First-principles data

Within r²SCAN, Sb-for-Si substitution at the (211) twin boundary in C11b WSi2 (solute swapped for a Si atom 3.4 Å from the plane of the boundary, one per 0.85 nm² of boundary area) (remark: not checked against measurements) is found to have a segregation energy relative to a substitutional site in bulk WSi2 (negative = favorable segregation) of 0.02 eV. Within r²SCAN, W in place of Si at the WSi2(110) (tetragonal) / TiN(111) (N-terminated) coincidence interface (interface supercell with 4:9 surface cells, twist 0.2°, TiN strain components 1.2% and 0.4%, 1 antisite atom per 0.71 nm²) (remark: not checked against measurements; an idealized interface, with no sites tried inside the TiN) is found to have a solute segregation energy to the energetically preferred site from a substitutional site in bulk WSi2 (negative if bound) of -3.27 eV.